Calculated properties

r²SCAN run on amorphous In-Ga-Zn oxide (In:Ga:Zn = 2:1:1), O atom (bonded to 3 In and 1 Zn; 3.29 Å from the defect) at interstitial H (charge +1; as a hydroxyl; nearest metals Zn at 2.5 Å, In at 2.5 Å, Ga at 2.7 Å, In at 2.7 Å and In at 2.9 Å) (remark: such values missed their lab check; a learned potential made the glass; includes a lasting rearrangement of the glass) finished: ¹⁷O quadrupolar coupling constant C_Q = 1.70 MHz, electric field gradient asymmetry parameter = 0.42